Computed values

Formula, Symmetry, System, Theory, Remark, Result
PdAuBi6, R-3, "neutral Au-on-Pd antisite, 32-atom cell", r²SCAN, -, density of states within about 0.4 eV of the Fermi level 0.488 states/eV per atom
Nb3Si2, P4/mbm, -, PET-OMAD-S (machine-learned potential), -, elastic constant C44 103.9 GPa; Poisson's ratio (Hill average) 0.271; longitudinal speed of sound in a polycrystal 6.466 km/s; transverse speed of sound in a polycrystal 3.624 km/s; elastic Debye temperature 480.6 K
BaMgAg, -, "(001) surface slab, roughly 9 angstroms thick, using the ordered phase's crystallographic axes", r²SCAN, -, density of states within about 0.2 eV of the Fermi level 0.763 states/eV per atom
Ca2NiSn2, C2/m, -, BLYP, -, density of states within about 0.4 eV of the Fermi level 0.553 states/eV per atom
B-niobium pentoxide, -, "lanthanum-on-niobium substitution, substitution level 1/8", r2SCAN+D3(BJ), -, net spin moment of the cell 2 μB; largest spin moment on one atom 1.090 μB
Hg5O4Cl2, Ibam, -, GW (G0W0@PBEsol), -, calculated widest gap near the Fermi level 1.064 eV; calculated gap between filled and empty levels 1.064 eV
CuAlSe2, R3m, "(11-20) surface, 5.9 Å film", r²SCAN, -, surface energy 0.36 J/m²
MgZrAg, P4/nmm, "(110) surface, 11.6 Å film", PBEsol, -, density of states within about 0.2 eV of the Fermi level 0.772 states/eV per atom
MgCd5S4Te2, P3m1, -, HSE06, -, calculated widest gap near the Fermi level 0.790 eV; calculated gap between filled and empty levels 0.790 eV
Ca3ZnO4, Pmn21, "nitrogen-on-oxygen substitution (site 3 of 3), substitution level 1/16", PBEsol, -, net spin moment of the cell 1 μB; largest spin moment on one atom 0.613 μB
Ca4Pt3Ag, R-3m, "neutral antisite calcium on the silver sublattice, 32 atoms/cell", r²SCAN, -, density of states within about 0.4 eV of the Fermi level 0.350 states/eV per atom
Ni7Cu3(110), C2/m, 10.1 Å thick, HSE06, -, calculated band gap 0.00 eV
AgTl3Te2, P21/c, "(010) surface, 11.1 Å film", PBEsol, -, mean distance to the nearest neighbour 2.973 Å; distance between the film's outermost nuclei 11.18 Å; shortest distance between two atoms 2.705 Å
Ba7Bi3O2, I4/mmm, "neutral Ba vacancy (site 2 of 3), 24-atom cell", r2SCAN+SOC, -, density of states within about 0.4 eV of the Fermi level 0.046 states/eV per atom
InGa3PSb3(010), P1, 6.4 Å thick, PBEsol, -, calculated band gap 0.00 eV
LaNiO6At, P312, "neutral oxygen self-interstitial, 27 atoms per supercell, pure elements as reference", HSE06, doubtful: it includes the strain energy of another functional's geometry, formation energy 2.31 eV